Calculated properties

crystal & space group & functional & calculated min. direct gap [eV] \\
\hline
MgSnGe₂N₄ & Cm & PBE & 1.467 \\
sodium tetrachloroindate & R-3m & HSE06@PBE & 3.642 \\